Computed values

With DFT (r2SCAN), we obtain for Al$_2$LaPt$_3$ (Cmcm, no. 63) an imaginary part of the dielectric constant due to interband transitions at 0.5 eV of 75, an imaginary part of the dielectric constant due to interband transitions at 0.75 eV of 51, an imaginary part of the dielectric constant due to interband transitions at 1 eV of 41, an imaginary part of the dielectric constant due to interband transitions at 1.25 eV of 38, an imaginary part of the dielectric constant due to interband transitions at 1.5 eV of 24 and an imaginary part of the dielectric constant due to interband transitions at 2 eV of 16.